formula	symmetry	system	theory	change in net magnetic moment per vacancy [Bohr magnetons]
anorpiment (As$_2$S$_3$)	-	neutral arsenic-site vacancy	r2SCAN+rVV10	1
Hf$_3$ScMnN$_5$	Cm	neutral manganese-site vacancy	r2SCAN meta-GGA	4.54